First-principles data

Q: What does r2SCAN give for ordered K0.5Na0.5AlH4 (R-3m)?
A: The electrons per atom (filled shells, K 3p) is 6.0, the band centre from the valence band top (filled shells, K 3p) is -12.02 eV, the electrons per atom (filled shells, Al 3p) is 1.9, the band centre from the valence band top (filled shells, Al 3p) is -1.09 eV, the electrons per atom (filled shells, H 1s) is 1.3 and the band centre from the valence band top (filled shells, H 1s) is -1.47 eV.

Task: estimate the r2SCAN result for the silver ruthenium fluoride Ag3RuF8 (C222).
Answer: electrons per atom (filled shells, Ag 4d) 9.8, band centre from the Fermi level (filled shells, Ag 4d) -1.75 eV, electrons per atom (filled shells, Ru 4d) 5.4, band centre from the Fermi level (filled shells, Ru 4d) -5.12 eV, electrons per atom (filled shells, F 2p) 5.6 and band centre from the Fermi level (filled shells, F 2p) -4.85 eV

Task: estimate the r2SCAN result for Ba8InAl2 intermetallic (Immm).
Answer: electrons per atom (filled shells, Ba 5p) 6.0, band centre from the Fermi level (filled shells, Ba 5p) -14.44 eV, electrons per atom (filled shells, In 5s) 1.6, band centre from the Fermi level (filled shells, In 5s) -4.74 eV, electrons per atom (filled shells, In 5p) 3.6 and band centre from the Fermi level (filled shells, In 5p) -0.73 eV

Q: What does r2SCAN give for the sodium scandium neptunium sulfide Na4Sc3NpS8 (R-3m)?
A: The electrons per atom (filled shells, Sc 3d) is 1.6, the electrons per atom (filled shells, Np 6d) is 2.1, the electrons per atom (filled shells, Np 5f) is 4.2, the band centre from the valence band top (filled shells, Np 5f) is -0.63 eV, the electrons per atom (filled shells, S 3p) is 4.9 and the band centre from the valence band top (filled shells, S 3p) is -3.46 eV.

Task: estimate the r²SCAN+rVV10 result for the cesium copper mercury sulfide CsCuHgS2 (P2/c).
Answer: electrons per atom (filled shells, Cs 5p) 6.0, band centre from the valence band top (filled shells, Cs 5p) -8.47 eV, electrons per atom (filled shells, Cu 3d) 9.7, band centre from the valence band top (filled shells, Cu 3d) -1.60 eV, electrons per atom (filled shells, Hg 5d) 10 and band centre from the valence band top (filled shells, Hg 5d) -6.72 eV

Task: estimate the r2SCAN result for Pt2Ag2Au3 intermetallic (C2/m).
Answer: electrons per atom (filled shells, Pt 5d) 9.2, band centre from the Fermi level (filled shells, Pt 5d) -2.45 eV, electrons per atom (filled shells, Ag 4d) 9.8, band centre from the Fermi level (filled shells, Ag 4d) -4.48 eV, electrons per atom (filled shells, Au 5d) 9.8 and band centre from the Fermi level (filled shells, Au 5d) -4.27 eV

Q: What does r²SCAN+rVV10 give for MgGeTe2 (R-3m)?
A: The electrons per atom (filled shells, Ge 4s) is 1.9, the band centre from the valence band top (filled shells, Ge 4s) is -7.31 eV, the electrons per atom (filled shells, Ge 4p) is 2.0, the electrons per atom (filled shells, Te 5s) is 1.8, the band centre from the valence band top (filled shells, Te 5s) is -11.34 eV and the electrons per atom (filled shells, Te 5p) is 4.7.

Task: estimate the r2SCAN result for TiNi14Sn intermetallic (P4/mmm).
Answer: electrons per atom (filled shells, Ti 3d) 2.9, band centre from the Fermi level (filled shells, Ti 3d) -2.71 eV, electrons per atom (filled shells, Ni 3d) 8.8, band centre from the Fermi level (filled shells, Ni 3d) -2.21 eV, electrons per atom (filled shells, Sn 5s) 1.4 and band centre from the Fermi level (filled shells, Sn 5s) -9.19 eV

Task: estimate the r2SCAN result for YAgIn (P-62m).
Answer: electrons per atom (filled shells, Y 4d) 2.1, band centre from the Fermi level (filled shells, Y 4d) -2.08 eV, electrons per atom (filled shells, Ag 4d) 9.7, band centre from the Fermi level (filled shells, Ag 4d) -5.45 eV, electrons per atom (filled shells, In 5s) 1.2 and band centre from the Fermi level (filled shells, In 5s) -5.90 eV

Q: What does r²SCAN+U+rVV10 give for the mercury manganese tin chloride HgMn2SnCl8 (P2/m)?
A: The electrons per atom (filled shells, Hg 5d) is 10, the band centre from the valence band top (filled shells, Hg 5d) is -6.40 eV, the electrons per atom (filled shells, Mn 3d) is 5.2, the band centre from the valence band top (filled shells, Mn 3d) is -3.54 eV, the electrons per atom (filled shells, Sn 5s) is 2.0 and the band centre from the valence band top (filled shells, Sn 5s) is -4.57 eV.

Task: estimate the r2SCAN result for platinum digermanide (P2_1/c).
Answer: electrons per atom (filled shells, Pt 5d) 8.9, band centre from the Fermi level (filled shells, Pt 5d) -3.94 eV, electrons per atom (filled shells, Ge 4s) 1.5, band centre from the Fermi level (filled shells, Ge 4s) -8.27 eV, electrons per atom (filled shells, Ge 4p) 2.5 and band centre from the Fermi level (filled shells, Ge 4p) -3.37 eV

Q: What does r2SCAN give for Y9InSi3S21 (R3)?
A: The electrons per atom (filled shells, Y 4d) is 1.7, the electrons per atom (filled shells, In 5s) is 0.8, the band centre from the valence band top (filled shells, In 5s) is -6.82 eV, the electrons per atom (filled shells, In 5p) is 1.6, the electrons per atom (filled shells, Si 3p) is 2.2 and the electrons per atom (filled shells, S 3p) is 4.7.

Q: What does r2SCAN give for the titanium cobalt silicide Ti2Co3Si (P6_3/mmc)?
A: The electrons per atom (filled shells, Ti 3d) is 2.9, the band centre from the Fermi level (filled shells, Ti 3d) is -2.17 eV, the electrons per atom (filled shells, Co 3d) is 7.9, the band centre from the Fermi level (filled shells, Co 3d) is -2.07 eV, the electrons per atom (filled shells, Si 3p) is 3.2 and the band centre from the Fermi level (filled shells, Si 3p) is -4.27 eV.

Q: What does r2SCAN give for TiRhGa3 intermetallic (Pm-3m)?
A: The electrons per atom (filled shells, Ga 4p) is 2.2 and the band centre from the Fermi level (filled shells, Ga 4p) is -4.20 eV.

Q: What does r2SCAN give for La5Ir2Au (I4/mcm)?
A: The electrons per atom (filled shells, Au 5d) is 9.6 and the band centre from the Fermi level (filled shells, Au 5d) is -4.68 eV.

Q: What does r²SCAN+U+rVV10 give for the sodium lead manganese chloride Na2PbMnCl6 (R3)?
A: The electrons per atom (filled shells, Pb 6s) is 2.0, the band centre from the valence band top (filled shells, Pb 6s) is -6.13 eV, the electrons per atom (filled shells, Pb 6p) is 1.2, the electrons per atom (filled shells, Mn 3d) is 5.2, the band centre from the valence band top (filled shells, Mn 3d) is -2.78 eV and the electrons per atom (filled shells, Cl 3p) is 5.6.

Q: What does r2SCAN give for the cesium thallium zirconium fluoride CsTlZrF6 (P312)?
A: The electrons per atom (filled shells, Zr 4d) is 1.5, the band centre from the valence band top (filled shells, Zr 4d) is -3.30 eV, the electrons per atom (filled shells, F 2p) is 5.6 and the band centre from the valence band top (filled shells, F 2p) is -2.25 eV.

Task: estimate the r²SCAN+rVV10 result for C10H8Cl2N2OPb (C2).
Answer: electrons per atom (filled shells, N 2p) 2.9, band centre from the valence band top (filled shells, N 2p) -5.21 eV, electrons per atom (filled shells, H 1s) 0.7, band centre from the valence band top (filled shells, H 1s) -6.14 eV, electrons per atom (filled shells, Pb 6s) 2.0 and band centre from the valence band top (filled shells, Pb 6s) -5.66 eV

Q: What does r2SCAN give for the copper palladium tin sulfide CuPdSnS4 (Imma)?
A: The electrons per atom (filled shells, Cu 3d) is 9.7, the band centre from the Fermi level (filled shells, Cu 3d) is -2.58 eV, the electrons per atom (filled shells, Pd 4d) is 8.7, the band centre from the Fermi level (filled shells, Pd 4d) is -3.97 eV, the electrons per atom (filled shells, Sn 5s) is 1.2 and the band centre from the Fermi level (filled shells, Sn 5s) is -8.84 eV.

Q: What does r²SCAN+U give for KFeHBP2O9 (P-1)?
A: The electrons per atom (filled shells, K 3p) is 6.0, the band centre from the valence band top (filled shells, K 3p) is -10.78 eV, the electrons per atom (filled shells, Fe 3d) is 5.6, the band centre from the valence band top (filled shells, Fe 3d) is -5.59 eV, the electrons per atom (filled shells, H 1s) is 0.3 and the band centre from the valence band top (filled shells, H 1s) is -6.62 eV.

Q: What does r2SCAN give for the potassium platinum germanide KPt5Ge2 (Immm)?
A: The electrons per atom (filled shells, K 3p) is 6.0, the band centre from the Fermi level (filled shells, K 3p) is -13.96 eV, the electrons per atom (filled shells, Pt 5d) is 9.0, the band centre from the Fermi level (filled shells, Pt 5d) is -3.41 eV, the electrons per atom (filled shells, Ge 4s) is 1.5 and the band centre from the Fermi level (filled shells, Ge 4s) is -9.57 eV.

Task: estimate the r2SCAN result for ScAg6Zn5 (Cmmm).
Answer: electrons per atom (filled shells, Sc 3d) 2.1, band centre from the Fermi level (filled shells, Sc 3d) -2.12 eV, electrons per atom (filled shells, Ag 4d) 9.8, band centre from the Fermi level (filled shells, Ag 4d) -5.41 eV, electrons per atom (filled shells, Zn 3d) 10 and band centre from the Fermi level (filled shells, Zn 3d) -7.74 eV

Task: estimate the r2SCAN result for Pd2Ag3 (P21/m).
Answer: electrons per atom (filled shells, Pd 4d) 9.5, band centre from the Fermi level (filled shells, Pd 4d) -2.10 eV, electrons per atom (filled shells, Ag 4d) 9.9 and band centre from the Fermi level (filled shells, Ag 4d) -4.48 eV

Q: What does r2SCAN give for Hf2MnAl3 intermetallic (P6_3/mmc)?
A: The electrons per atom (filled shells, Hf 5d) is 3.1, the band centre from the Fermi level (filled shells, Hf 5d) is -1.78 eV, the electrons per atom (filled shells, Mn 3d) is 5.7, the band centre from the Fermi level (filled shells, Mn 3d) is -2.59 eV, the electrons per atom (filled shells, Al 3p) is 2.4 and the band centre from the Fermi level (filled shells, Al 3p) is -3.38 eV.